r2SCAN+rVV10 gives tetragonal P42/nmc ZrO2 (in-plane lattice fixed to the polar phase's (001) plane at -3% biaxial strain, most stable orientation of this phase) (remark: this method missed its lab check) a mean static dielectric constant at fixed strain of 39.1, a static εzz at fixed strain (z along both the film normal and the fourfold axis) of 17.8, a smallest principal value of εr^S (static) of 17.8, an intermediate principal static κ at fixed strain of 44.7 and a highest principal static relative permittivity at constant strain of 54.9. PBEsol ΔSCF on r2SCAN+rVV10 geometries predicts that a surface Ti atom (bonded to 5 N, and to As of the adsorbate; 0.1 Å below the adsorbate-free surface's top heavy atom) beside intact adsorbed AsH3 on pristine TiN(100) (0.86 nm⁻² coverage) (remark: its lab check passed, but had no case like this) has a titanium 2p3/2 core-electron binding energy shift (ΔCEBE) from the same level in the substrate of 0.01 eV. HSE gives a complex of a nitrogen atom occupying an arsenic lattice site and an arsenic-site vacancy in GaAs (ground-state structure at each charge state q) a ΔE^f (q = -1, EF = Ev, hydrostatic, ΔV/V0 = -1.5%) of -374 meV, a ΔE^f (q = -1, EF = Ev, hydrostatic, ΔV/V0 = +1.5%) of 344 meV, an E_f(ε) − E_f(0) for charge state q = -1 with EF at the VBM, biaxial strain ε = -2% in the (001) plane, most favorable orientation of -1079 meV, an E_f(ε) − E_f(0) for charge state q = -1 with EF at the VBM, biaxial strain ε = +2% in the (001) plane, most favorable orientation of 170 meV, a change in defect formation energy at -1% strain under uniaxial stress along [110] for charge state -1, most favorable orientation, Fermi level at the VBM of -292 meV and a change in defect formation energy at +1% strain under uniaxial stress along [110] for charge state -1, most favorable orientation, Fermi level at the VBM of 33 meV. RPBE predicts that an aluminum atom occupying a nickel lattice site in Ni2Si (#62) (4c Ni position, closest atom Si at 2.32 Å) (remark: not checked against measurements) has a relative formation energy of Al (most stable site = 0) under extreme Ni-rich conditions, at which a native defect forms at no energy cost of 2.27 eV, a relative formation energy of Al (most stable site = 0) under extreme Si-rich conditions, at which a native defect forms at no energy cost of 0.00 eV and a formation energy relative to the most stable Al site, at the midpoint of the chemical potential range of 0.73 eV. HSE gives an N vacancy near the interface of pseudomorphic Al0.25Ga0.75N on GaN(0001) (6.2 Å into the GaN from interface 2, the N face, (000-1), of GaN against Al0.25Ga0.75N, at a site bonded to 4 Ga) (remark: one site in one model; this method missed its lab check) an effective electron correlation energy, U_eff, of the defect in charge state +2 of -0.10 eV, an effective electron correlation energy, U_eff, of the defect in charge state +1 of 2.70 eV and an effective electron correlation energy, U_eff, of the defect in charge state 0 of 0.06 eV. DD-PBE0 on r2SCAN+rVV10 geometries gives rutile TiO2 with 1 In for Ti and 1 V for Ti in 8 formula units (lowest arrangement found, stress-free, space group P1) (remark: not checked against measurements) a calculated electronic band gap of 2.96 eV. G₀W₀@r2SCAN + r2SCAN relaxation energies predicts that W on Hf's site in HfZrO4 (Cmmm) (remark: spin-orbit coupling matters here, and is left out; less sure for a partly filled d or f shell; the host's gap may be too narrow; not converged with the cell's size; not checked against measurements) has a (2+/+) charge transition level above the VBM of 3.07 eV. harmonic transition-state theory on optB88-vdW//rev-vdW-DF2 gives the reaction SiCl* → Cl* + Si* on Si/Ti-terminated C54-TiSi2(131) (axes a < b < c) (remark: the same calculation in rev-vdW-DF2 missed its lab check on barriers; the saddle is mainly another motion than the bond's breaking) a log10 of the forward rate coefficient in s⁻¹ at 200 °C of 12.1, a log10 of the forward rate coefficient in s⁻¹ at 300 °C of 12.1, a log10 of the forward rate coefficient in s⁻¹ at 400 °C of 12.1 and a common logarithm of the rate constant of the back reaction in s⁻¹ per site, at 300 °C and unit coverages of 2.5. ωB97M-V//ωB97X-D3(BJ) predicts that the gas-phase dissociation MeSO3H⁺ → SO2(OH) + CH3⁺ (parent molecule: methanesulfonic acid) (remark: not checked against measurements) has a reaction energy for dissociation at 0 K of 2.20 eV. r2SCAN-D4//ωB97X-D3(BJ) predicts that the gas-phase dissociative electron attachment e⁻ + Si(iBu)Cl2 → Si(iBu)Cl + Cl⁻ (remark: not checked against measurements) has a 0 K thermochemical limit for the reaction of 0.15 eV. scalar-relativistic MP2 predicts that the P–Ti pair (neutral atoms, isolated) (lowest potential curve found, separated-atom asymptote set to zero) (remark: not checked against measurements) has an energy relative to the separated atoms at R = 1.8 Å of -0.579 eV. optB88-vdW//rev-vdW-DF2 predicts that the elementary step SiClI* + * → SiI* + Cl* on TaSi2(10-12) with Si termination (remark: not checked against measurements) has an energy change of the surface reaction, each species adsorbed on its own of -0.70 eV. r2SCAN-D4//ωB97X-D3(BJ) gives the In(NH3) + H⁺ + 2e⁻ channel in the electron ionization of gas-phase InH(NH3) (remark: not checked against measurements) a 0 K thermochemical limit for the reaction of 16.12 eV. LAK on r2SCAN geometries gives the metal atom (of those within 4 Å) whose 1s level changes most at an O vacancy (charge +2) in amorphous multicomponent oxide with In, Ga and Zn cations in a mole ratio of 2:1:1 (remark: such values missed their lab check, which had only other elements; a learned potential made the glass; some sites include a lasting rearrangement of the glass) a mean absolute nuclear quadrupole coupling constant C_Q of indium-115 across 13 sites where that atom is indium of 297 MHz, an unsigned quadrupolar coupling C_Q of the ¹¹⁵In nucleus, lowest value among 13 sites where the species is In of 163 MHz, a ¹¹⁵In nuclear quadrupole coupling constant C_Q (absolute value, maximum over 13 indium sites) of 460 MHz, a variability (1 SD) in the magnitude of the ¹¹⁵In QCC (C_Q) across 13 In-occupied sites of 102 MHz, a ¹¹⁵In C_Q magnitude (mean of the 6 sites with 4 O neighbors) of 319 MHz and a ¹¹⁵In C_Q magnitude (mean of the 5 sites with 5 O neighbors) of 293 MHz. PBEsol (partly with r2SCAN force constants) + T-matrix and Boltzmann transport predicts that a platinum atom occupying an indium lattice site in ZnInGaO4 (#160) (ordered host, 1×10²⁰ defects per cm³ in charge state +1, excluding free-carrier scattering) (remark: the same calculation in r2SCAN missed its lab check on dopants that give free carriers; the defect's scattering is probably a little low; the real, disordered material conducts heat much less well) has a mean defect-induced phonon scattering rate at 0.5 THz of 0.017 ns⁻¹, a mean defect-induced phonon scattering rate at 1 THz of 0.24 ns⁻¹, a mean defect-induced phonon scattering rate at 1.5 THz of 1.2 ns⁻¹, a mean defect-induced phonon scattering rate at 2 THz of 4.7 ns⁻¹, a mean defect-induced phonon scattering rate at 3 THz of 25 ns⁻¹ and a mean defect-induced phonon scattering rate at 4 THz of 39 ns⁻¹. HSE06 + transition-state theory with a kT/h prefactor gives a regular Si-O bond near the interface of SiO2 on the polar faces of GaN (1.3 Å into the amorphous SiO2 from interface 1, the Ga face, (0001), of GaN against SiO2, total charge 0, reaction: Si-O + HF → Si-F + H-O) (remark: one path at one site in one model; not checked against measurements) a lg(kf/s⁻¹), ZPE-corrected, at 125 °C of -10.9, a lg(kf/s⁻¹), ZPE-corrected, at 400 °C of -1.0, a log10 kr (s⁻¹, ZPE-corrected, T = 125 °C) of -14.2 and a log10 kr (s⁻¹, ZPE-corrected, T = 400 °C) of -2.9. HSE06 on r2SCAN geometries gives an In atom (bonded to 6 O at 2.01 to 2.55 Å) in amorphous indium gallium oxide with an atomic In:Ga ratio of 1:2 (defect-free, melt-quenched sample 1) (remark: such values missed their lab check, which had only other elements; a learned potential made the glass) a ¹¹⁵In quadrupolar coupling constant C_Q of -254 MHz. ωB97M-V//r2SCAN+rVV10 gives the reaction O-[C4H12NSi]* + MoCp2H2 → O-MoH(C5H5)2* + [C4H12NSi]H (MoCp2H2 = bis(cyclopentadienyl)dihydridomolybdenum) at a full inhibitor layer of bis(dimethylamino)dimethylsilane (bound by SiMe2(NMe2)2 + H* → SiC4H12N* + C2H7N; 1.8 per nm²) on amorphous Al2O3 with 7.2 OH per nm² (1.11 nm² cell) (remark: not checked against measurements; one patch of a glass that a learned potential made; the slab has a lower form) a reaction energy from the separated reactants to the adsorbed products of 1.40 eV. HSE gives interstitial oxygen near the interface between amorphous Al2O3 and the underlying amorphous InGaZnO4 (site in a-InGaZnO4 at 0.5 Å from interface no. 1, bound to 1 O in the +2 state and to 2 Ga plus 1 Zn in the -2 state) (remark: one site in one model; a metastable level; includes a wider rearrangement of the stack; the defect moves or rebonds away from this site; not converged with the cell's size; this method missed its lab check) a trap energy ET − EV for the +1/-2 transition, with respect to the a-InGaZnO4 valence band of 1.43 eV, a trap energy ET − EV for the -1/-2 transition, with respect to the a-InGaZnO4 valence band of 1.04 eV, an EC − Et (-1/-2, a-InGaZnO4) of 1.58 eV, a trap energy ET − EV for the -1/-2 transition, with respect to the a-Al2O3 valence band of 0.65 eV and an EC − Et (-1/-2, a-Al2O3) of 4.79 eV. HSE gives Si dangling bond back-bonded to one Ge, one O and one Si near the interface of HfO2/SiO2 on Si0.75Ge0.25(001) pseudomorphically strained to Si (0.6 Å into the Si0.75Ge0.25 from interface 1, the upper (001) face of Si0.75Ge0.25 against SiO2, total charge -1, reaction: Si-H + H in a bond of the channel → bare Si + H2) (remark: one path at one site in one model; the bonds that change differ from those named; an end point may not be fully relaxed; more than one step, with one saddle converged; this method missed its lab check) a forward barrier height of 0.20 eV and a backward barrier of 1.16 eV. r2SCAN+rVV10 predicts that a neutral In atom on Si's site in clean Si(001)-(2×1) (periodic surface cell, 2.36 nm²) has a mean length of the In atom's bonds to the host (in the ninth atomic layer) of 2.53 Å. HSE predicts that B on Si's site next to interstitial Fe in diamond cubic Si (Fd-3m) (charge 0, spin 3/2, about C3v symmetry, nucleus: Si with 4 Si at 2.35 to 2.36 Å, 4.62 Å from the atom with the most spin, mean of 3 alike) has a site spin magnetisation (Voronoi-cell integration) of 0.007 electrons, a Ns↑ − Ns↓ in the atom's PAW sphere of 0.001 electrons and a spin-up minus spin-down p occupation in the atom's PAW sphere of 0.004 electrons. r²SCAN gives an O atom (bonded to 2 In and 1 Ga; 2.64 Å from the defect) at an O vacancy holding two H (charge +2; as one H on metal and a hydroxyl; the missing O was bonded to 4 In; nearest metals In at 2.1 Å, In at 2.3 Å, In at 2.6 Å, In at 2.6 Å and In at 3.3 Å) in amorphous In-Ga-Zn oxide (In:Ga:Zn = 4:2:3) (remark: not checked against measurements; a learned potential made the glass; without the cell's charged background, about 0.2 eV higher per unit of positive charge; with the core hole its sign may differ) an initial-state contribution to the O 1s binding energy shift from the average over O atoms in the defect-free film of -0.25 eV and an initial-state oxygen 1s core-electron binding energy minus that of the same atom without the defect of 0.06 eV. transition-state theory on optB88-vdW//r2SCAN+rVV10 (no better than guessing on published processes) gives the initial uptake of tricarbonyl(trimethylenemethane)ruthenium after the inhibitor aniline (100 Pa; a layer with a one-molecule gap in each cell wherever it stays) on bare Co(0001) versus amorphous SiO2 with 4.1 OH per nm² (precursor at 10 Pa) (remark: r2SCAN+rVV10 missed its lab check on sticking probabilities; first steps on ideal surfaces, not a film's selectivity; one patch of a glass that a learned potential made; the limits are for a further step that takes 1 s or no time; the reference surface relaxed to a lower form; the slab has a lower form; this approach missed its lab check on selectivity; uptake on Co(0001) is rough) a log10 uptake-rate ratio, Co(0001) over SiO2, at 250 °C (lower bound) of 4.7, a log10 uptake-rate ratio, Co(0001) over SiO2, at 350 °C (lower bound) of 4.8, an upper bound for the uptake rate on Co(0001) relative to that on SiO2, as log10, at 250 °C of 6.9 and an upper bound for the uptake rate on Co(0001) relative to that on SiO2, as log10, at 350 °C of 8.7. transition-state theory on HSE06-D3(BJ)//r2SCAN+rVV10 predicts that the reaction N-H* + MoCl5 → N-MoCl4* + HCl at a full inhibitor layer of CF3COOH (bound by CF3COOH + NH2* → C2O2F3* + NH3; 3.4 per nm²) on amorphous Si3N4 with surface densities of 4.3 NH2 and 4.3 NH per nm² (in-plane cell area 1.16 nm², pressure of the gas 10 Pa) (remark: not checked against measurements; its edge-sharing tetrahedra may be unusually reactive; one patch of a glass that a learned potential made; the slab has a lower form; with estimated vibrations) has a log10(net TOF / s⁻¹) at 250 °C, without competing reactions of -17.4, a log10(net TOF / s⁻¹) at 400 °C, without competing reactions of -14.0 and a log10(net TOF / s⁻¹) at 550 °C, without competing reactions of -11.8. LAK on r2SCAN geometries predicts that a Ga atom (neighbours O at 1.82, 1.83 and 1.86 Å; H at 1.73 Å; nearest metal Zn at 2.99 Å; 1.73 Å from the defect) at an O vacancy holding one H (charge -1; as H on metal; the missing O was bonded to 1 In, 1 Ga and 2 Zn; nearest metals Zn at 1.9 Å, Ga at 1.9 Å, Zn at 2.4 Å, In at 3.2 Å and Ga at 3.4 Å) in amorphous multicomponent oxide with In, Ga and Zn cations in a mole ratio of 3:1:2 (remark: such values missed their lab check; a learned potential made the glass; it may ionize in a larger cell; metals trap two of the electrons, and in HSE06 such forms are almost never as stable as charge +1) has a ⁷¹Ga quadrupolar coupling constant C_Q of 21.0 MHz and an electric field gradient asymmetry parameter of 0.23. r²SCAN predicts that Lu,Nb-codoped polar orthorhombic ZrO2 (Pca2₁) with 3.12% Lu and 3.12% Nb on the cation sites (no applied stress, Zr30LuNbO64 quasirandom supercell (one configuration), homogeneous reversal via polar-spacer layer interchange) (remark: not checked against measurements) has an E_reversed − E_initial (dopants fixed in place) of 0.1 meV per formula unit and a spontaneous polarization Ps (half the switched charge along c) of 51.5 μC/cm2. r²SCAN predicts that an O atom (bonded to 1 In, 1 Ga and 1 Zn; 1.67 Å from the defect) at interstitial H (charge -1; as a hydroxyl; nearest metals Ga at 2.4 Å, Zn at 2.6 Å, In at 2.7 Å, In at 2.7 Å and Zn at 3.0 Å) in amorphous multicomponent oxide with In, Ga and Zn cations in a mole ratio of 1:3:6 (remark: not checked against measurements; a learned potential made the glass; metals trap two of the electrons, and in HSE06 such forms are almost never as stable as charge +1; without the cell's charged background, about 0.2 eV higher per unit of positive charge; with the core hole its sign may differ) has an initial-state contribution to the O 1s binding energy shift from the average over O atoms in the defect-free film of 0.43 eV and an initial-state oxygen 1s core-electron binding energy minus that of the same atom without the defect of 0.44 eV. r2SCAN-D4/SMD//B3LYP-D4 predicts that the wet-etch step in which HF in water breaks the Si-O bond of the SiO2 cluster model Si(OH)F2-OSiH3 (3 additional explicit waters, etchant concentration 1 mol/L, associative mechanism, alternative to the lowest-energy path located) (remark: this method missed its lab check) has a ΔG‡(25 °C, largest rise from reactants or any earlier minimum) of 29.5 kJ mol⁻¹. ωB97M-V/SMD//B3LYP-D4 predicts that the aqueous cleavage of the Si-N bond of SiH2(NH2)-NHSiH3 (a cluster model of hydrogen-rich nitride or polysilazane) by OH⁻ (3 further explicit waters, etchant at 1 mol/L, associative path) (remark: this method missed its lab check; the change with temperature is unreliable; ωB97M-V's Si-N barriers are far below those from measured etch rates) has a ΔG‡(80 °C, largest rise from reactants or any earlier minimum) of 61.2 kJ mol⁻¹ and a log10 of the Eyring rate constant per bond (s⁻¹) at 80 °C and 1 M etchant of 3.8. HSE06-D3(BJ)//r2SCAN+rVV10 gives the reaction Ga* + H(Me2amd)(g) → Ga(Me2amd)* + H* (on O) (Me2amd = N,N'-dimethylacetamidinate) at a top Ga atom (originally bonded to 3 O) on Ga2O3(010) (β phase, bare surface) (1.37 nm^2 surface supercell) (remark: not checked against measurements; the surface is metastable, as it has a lower form) a ΔE of ligand uptake of -3.71 eV. transition-state theory on r2SCAN-D4//PBE0-D3(BJ) gives the gas-phase reaction Ir(iPr-amd)(CO)2 + NH3 → Ir(NH2)(CO)2 + HiPr-amd (iPr-amd: N,N'-diisopropylacetamidinato) (remark: not checked against measurements; the saddle lies below the separated products; the barrier from the reactants' complex may be much higher) a log10 of the pseudo-first-order rate coefficient (s⁻¹) at 200 °C under 100 Pa of the co-reactant of -4.8, a log10 of the pseudo-first-order rate coefficient (s⁻¹) at 300 °C under 100 Pa of the co-reactant of -2.4 and a log10 of the pseudo-first-order rate coefficient (s⁻¹) at 400 °C under 100 Pa of the co-reactant of -0.7.